γ''-iron mononitride(110), 10.5 Å thick by r2SCAN (remark: doubtful) → density of states within about 0.2 eV of the Fermi level 0.748 states/eV per atom
LaMn2Si2 (I4/mmm), (101) surface, 7.5 Å film by PBE → density of states within about 0.2 eV of the Fermi level 0.833 states/eV per atom, spin polarisation near the Fermi level -4.58 %, largest spin moment on one atom 2.728 μB
intermetallic TaW(010) (Cmm2), 9.2 Å thick by LDA (remark: doubtful) → density of states within about 0.2 eV of the Fermi level 0.750 states/eV per atom
MnS (Fm-3m), (110) surface, 5.1 Å film by PBEsol → density of states within about 0.2 eV of the Fermi level 0.801 states/eV per atom, spin polarisation near the Fermi level -46.91 %, largest spin moment on one atom 3.569 μB
NbW2Mo3 (Cmm2) by PBE → density of states within about 0.2 eV of the Fermi level 0.496 states/eV per atom, shear modulus (Hill average) 116.6 GPa, Young's modulus (Hill average) 304.0 GPa, Poisson's ratio (Hill average) 0.304, longitudinal speed of sound in a polycrystal 5.697 km/s, transverse speed of sound in a polycrystal 3.025 km/s
MnBi (P63/mmc), (11-20) surface, 6.2 Å film by PBEsol → density of states within about 0.2 eV of the Fermi level 0.506 states/eV per atom, spin polarisation near the Fermi level -2.80 %, largest spin moment on one atom 3.787 μB
titanium monosilicide (Cmmm) by r2SCAN → density of states within about 0.2 eV of the Fermi level 0.535 states/eV per atom
iron dichloride(100) (P42/mnm), 5.9 Å thick by LDA (remark: not the ground state) → density of states within about 0.2 eV of the Fermi level 1.232 states/eV per atom, spin polarisation near the Fermi level -100 %, largest spin moment on one atom 3.514 μB
rock-salt yttrium monoarsenide(001), 14.6 Å thick by PBE → density of states within about 0.2 eV of the Fermi level 0.096 states/eV per atom
lanthanum metal, (0001) thin film, ~9 Å thick, outermost La replaced by Sc by LDA (VWN) (remark: doubtful: the average over energy may be far from the value at the Fermi level itself, and can even change the other way) → density of states within about 0.2 eV of the Fermi level 3.446 states/eV per atom
intermetallic CoNiAl2(001) (P21), 9.1 Å thick by vdW-DF2 → density of states within about 0.2 eV of the Fermi level 0.609 states/eV per atom
NiSi, (001) film, about 11 Å thick by LDA → density of states within about 0.2 eV of the Fermi level 0.393 states/eV per atom
Ta2NbCN2 (Amm2) by LDA → density of states within about 0.2 eV of the Fermi level 0.234 states/eV per atom
intermetallic Mn2NiZn(110) (P4/mmm), 4.1 Å thick by PBE → density of states within about 0.2 eV of the Fermi level 0.688 states/eV per atom, spin polarisation near the Fermi level -30.37 %, largest spin moment on one atom 3.720 μB
intermetallic Zr3Al, (0001) thin film, ~10 Å thick, outermost Zr replaced by Na by optB88-vdW → density of states within about 0.2 eV of the Fermi level 0.939 states/eV per atom
pyrite-type nickel disulphide(001), 5.5 Å thick by PBE → density of states within about 0.2 eV of the Fermi level 0.591 states/eV per atom
Pt2GeSi(100) (Pmma), 7.5 Å thick by PBE → density of states within about 0.2 eV of the Fermi level 0.287 states/eV per atom
intermetallic CaAu2Cd(110) (Fm-3m), 4.9 Å thick by PBEsol (remark: doubtful) → density of states within about 0.2 eV of the Fermi level 0.347 states/eV per atom
titanium nickel silicide TiNiSi2 (Pmmn) by PW91 → density of states within about 0.2 eV of the Fermi level 0.342 states/eV per atom
L10 iron palladium(110) (P4/mmm), 5.7 Å thick by BLYP → density of states within about 0.2 eV of the Fermi level 1.001 states/eV per atom, spin polarisation near the Fermi level -66.46 %, largest spin moment on one atom 3.222 μB
hcp titanium(0001), 6.9 Å thick by r2SCAN → density of states within about 0.2 eV of the Fermi level 2.082 states/eV per atom
cesium molybdenum iron phosphide CsMoFeP2 (I-4m2) by PBE → density of states within about 0.2 eV of the Fermi level 0.894 states/eV per atom, spin polarisation near the Fermi level -43.90 %, largest spin moment on one atom 2.197 μB
BaSrSi4 (I-4m2) by WC → density of states within about 0.2 eV of the Fermi level 0.285 states/eV per atom
CuAu-type NiPt(110), 5.8 Å thick by PBE → density of states within about 0.2 eV of the Fermi level 1.689 states/eV per atom, spin polarisation near the Fermi level -47.32 %, largest spin moment on one atom 0.846 μB
WMo (Cmmm), (010) surface, 9.0 Å film by PBE → density of states within about 0.2 eV of the Fermi level 0.821 states/eV per atom
rock-salt NbC (Fm-3m) by LDA+SOC → density of states within about 0.2 eV of the Fermi level 0.372 states/eV per atom, mean Fermi velocity 7.976 10⁵ m/s
intermetallic Nb2WMo2(10-11) (R-3m), 11.3 Å thick by LDA → density of states within about 0.2 eV of the Fermi level 0.770 states/eV per atom
hafnium zirconium niobium nitride HfZrNbN3 (P3m1), (11-20) surface plane, 9.5 Å thick by LDA → density of states within about 0.2 eV of the Fermi level 0.413 states/eV per atom
zirconium niobium nitride ZrNbN2 (P-6m2), (11-20) surface plane, 6.1 Å thick by PBEsol → density of states within about 0.2 eV of the Fermi level 0.537 states/eV per atom
intermetallic CaAg (Cmcm) by PBEsol → density of states within about 0.2 eV of the Fermi level 0.589 states/eV per atom, mean Fermi velocity 5.598 10⁵ m/s
alpha-zirconium monosilicide (Pnma) by WC → density of states within about 0.2 eV of the Fermi level 0.263 states/eV per atom
intermetallic Pd2In3(0001) (P-3m1), 16.9 Å thick by LDA → density of states within about 0.2 eV of the Fermi level 0.393 states/eV per atom